Computed values

- GaN in the flat-layer P6_3/mmc-type hexagonal structure (planarity imposed), with Ca on 16.7% and Ge on 16.7% of cation sites, stress-free, Ga32Ca8Ge8N48 SQS supercell, one configuration: GGA-PBEsol (remark: the same calculation in HSE06 missed its lab check) theoretical band gap (counting any defect levels) 0.68 eV
- 4H-SiC [P63mc], defect pair of a C-on-Si antisite defect and a missing Si atom, 4H polytype, charge -2, spin 1, on the hexagonal site of Si and the quasi-cubic site of Si, about C1 symmetry, nucleus: C with 1 C at 1.57 Å and 2 Si at 1.89 Å, with the most spin: r²SCAN on HSE06 geometries net spin on the atom (in its Voronoi cell) 0.715 electrons
- NH-covered W(110), periodic surface cell of 1.14 square nanometres: RPBE//rev-vdW-DF2 mean formation energy per adsorbate (12.3 per nm², against NH3(g) and H2(g)) -0.81 eV, mean formation energy per adsorbate (14.1 per nm², against NH3(g) and H2(g)) -0.73 eV
- bare (10-10) face of AlN, surface Al atom (bonded to 3 N, and to O of the adsorbate; 0.1 Å above the adsorbate-free surface's top heavy atom) beside intact adsorbed CO2, at a coverage of 1.08/nm²: PBEsol ΔSCF on r²SCAN+rVV10 geometries (remark: its lab check passed, but had no case like this) core-level Al 2p3/2 binding-energy shift (relative to the substrate's own line) 0.84 eV
- WC [P-6m2], self-supporting film (orientation (10-10), thickness 0.51 nm), 4 atomic planes, top and bottom surfaces differ, upper one terminated by C: PBEsol on rescaled r²SCAN geometries (remark: functionals differ widely on its moments) density of states at the Fermi level 0.846 states/(eV atom)
- clean Cu(111) surface versus an a-SiO2 surface with 4.1 OH groups per nm², initial uptake of trichloro(cyclopentadienyl)hafnium after the inhibitor aniline (100 Pa; a full layer wherever it stays), precursor supplied at 10 Pa: transition-state theory on optB88-vdW//r²SCAN+rVV10 (no better than guessing on published processes) (remark: r2SCAN+rVV10 missed its lab check on sticking probabilities; first steps on ideal surfaces, not a film's selectivity; one patch of a glass that a learned potential made; the limits are for a further step that takes 1 s or no time; the slab has a lower form; this approach missed its lab check on selectivity; uptake on Cu(111) is rough; uptake on SiO2 may be too low) lower limit of log10 of the uptake rate on Cu(111) over that on SiO2 (150 °C) -8.7, lower limit of log10 of the uptake rate on Cu(111) over that on SiO2 (250 °C) -9.6, lower limit of log10 of the uptake rate on Cu(111) over that on SiO2 (350 °C) -9.9, upper limit of log10 of the uptake rate on Cu(111) over that on SiO2 (150 °C) 0.1, upper limit of log10 of the uptake rate on Cu(111) over that on SiO2 (250 °C) 0.7, upper limit of log10 of the uptake rate on Cu(111) over that on SiO2 (350 °C) 1.0
- initially bare Si0.5Ge0.5(100), with buckled dimers (p(2×2)), after adsorbing 3.3 HF per nm², in-plane supercell area: 1.23 nm2: r²SCAN+rVV10 (remark: one random arrangement of the alloy) number of broken back bonds in the cell 0.0
- isolated Cu(ads) on biaxially strained Ta(110) (ε = −3%, compressive): transition-state theory on r²SCAN+rVV10 (remark: not checked against measurements) rate per path of hopping in the easiest direction (25 °C) 9.2e+06 s⁻¹, rate per path of hopping in the easiest direction (100 °C) 1e+08 s⁻¹, rate per path of hopping in the easiest direction (250 °C) 1.5e+09 s⁻¹, rate per path of hopping in the easiest direction (400 °C) 6.9e+09 s⁻¹